{"compound": "Au₃AlO₆", "space_group": "C2/m", "system": "+0.5% uniaxial strain along [010]", "method": "r2SCAN", "remark": "doubtful: two programs disagree under PBEsol", "V/N [Å^3/atom]": 12.3}
{"compound": "MgTaCo2", "space_group": "Fm-3m", "method": "MACE-MPA-0 (machine-learned potential)", "ΔE_f [eV atom⁻¹]": -0.14}